Simulation summary

dried amorphous SiO2 surface exposing strained Si sites (free OH density 1.4 nm⁻²), tricarbonyl(trimethylenemethane)ruthenium adsorbed on a full inhibitor layer of aniline (bound by aniline → C6H6N* + H*; 1.4 per nm²), less one molecule per cell,, simulation cell cross-section 1.45 nm² by optB88-vdW//r2SCAN+rVV10 (remark: not checked against measurements; one patch of a glass that a learned potential made; the slab has a lower form) -> molecular adsorption energy (negative if bound) -0.84 eV
amorphous Si3N4 with 4.3 NH2 and 4.3 NH per nm², MoO2Cl2 adsorbed on a full inhibitor layer of HCOOH (bound by HCOOH + NH2* → CHO2* + NH3; 4.3 per nm²), 1.16 nm² cell by r2SCAN+rVV10 (remark: not checked against measurements; one patch of a glass that a learned potential made; the slab has a lower form) -> molecular adsorption energy (negative if bound) -0.99 eV
amorphous Al2O3 surface with an OH density of 7.2 nm⁻², WF6 adsorbed on a full inhibitor layer of acetic acid (bound by AcOH + OH* → C2H3O2* + H2O; 5.4 per nm²), less one molecule per cell,, simulation cell cross-section 1.11 nm² by HSE06-D3(BJ)//r2SCAN+rVV10 (remark: not checked against measurements; one patch of a glass that a learned potential made; the reference layer relaxed to a lower form; the slab has a lower form) -> molecular adsorption energy (negative if bound) -0.58 eV
clean ruthenium (0001) surface, (1,3-cyclohexadiene)(p-cymene)ruthenium adsorbed on a full inhibitor layer of acetylacetone (enol) (bound by Hacac → C5H7O2* + ½ H2; 2.5 per nm²), simulation cell cross-section 1.57 nm² by rev-vdW-DF2//r2SCAN+rVV10 (remark: not checked against measurements) -> molecular adsorption energy (negative if bound) -0.89 eV
clean molybdenum (110) surface, bis(cyclopentadienyl)dihydridomolybdenum adsorbed on a full inhibitor layer of bis(dimethylamino)dimethylsilane (bound by SiMe2(NMe2)2 → SiC6H17N2* + ½ H2; 2.0 per nm²), less one molecule per cell,, simulation cell cross-section 1.54 nm² by rev-vdW-DF2//r2SCAN+rVV10 (remark: not checked against measurements) -> molecular adsorption energy (negative if bound) -1.92 eV
Cu2O(100) surface bearing 5.6 bridging OH groups per nm², representing the native oxide of copper, 3-hexyne adsorbed, simulation cell cross-section 1.43 nm² by optB88-vdW//r2SCAN+rVV10 (remark: not checked against measurements) -> molecular adsorption energy (negative if bound) -0.81 eV
pristine (100) surface of TiN, bis(ethylcyclopentadienyl)ruthenium adsorbed on a full inhibitor layer of bis(dimethylamino)dimethylsilane (bound by SiMe2(NMe2)2 → SiC4H12N* + C2H6N*; 1.1 per nm²), less one molecule per cell,, simulation cell cross-section 1.78 nm² by optB88-vdW//r2SCAN+rVV10 (remark: not checked against measurements) -> molecular adsorption energy (negative if bound) -1.21 eV
clean tungsten (110) surface, H2O adsorbed on a full inhibitor layer of (dimethylamino)trimethylsilane (bound by SiMe3(NMe2) → SiC5H14N* + ½ H2; 2.0 per nm²), simulation cell cross-section 1.48 nm² by rev-vdW-DF2//r2SCAN+rVV10 (remark: r2SCAN+rVV10 missed its lab check on layers' densities and losses) -> molecular adsorption energy (negative if bound) -0.21 eV
clean copper (111) surface, bis(ethylcyclopentadienyl)ruthenium adsorbed on a full inhibitor layer of CF3COOH (bound by CF3COOH → C2O2F3* + ½ H2; 6.1 per nm²), simulation cell cross-section 1.48 nm² by r2SCAN+rVV10 (remark: not checked against measurements; the adsorbed precursor is ionized, so this holds only at about one per cell) -> molecular adsorption energy (negative if bound) -0.92 eV
amorphous HfO2 with 6.7 OH per nm², H2 adsorbed on a full inhibitor layer of trimethoxy(propyl)silane (bound by Si(nPr)(OMe)3 + H* → SiC5H13O2* + CH4O; 2.5 per nm²), 1.19 nm² cell by optB88-vdW//r2SCAN+rVV10 (remark: r2SCAN+rVV10 missed its lab check on layers' densities and losses; one patch of a glass that a learned potential made; the reference surface relaxed to a lower form) -> molecular adsorption energy (negative if bound) -0.07 eV